Calculated properties

* a-In-Ga-O (cation ratio In:Ga = 1:5), Ga atom (bonded to 5 O; 2.47 Å from the defect) at interstitial H (charge -1; as a hydroxyl; nearest metals Ga at 2.4 Å, Ga at 2.5 Å, Ga at 2.5 Å, Ga at 2.7 Å and Ga at 2.8 Å): HSE06 on r2SCAN geometries (remark: such values missed their lab check; a learned potential made the glass; metals trap two of the electrons, and in HSE06 such forms are almost never as stable as charge +1) ⁷¹Ga C_Q 10.5 MHz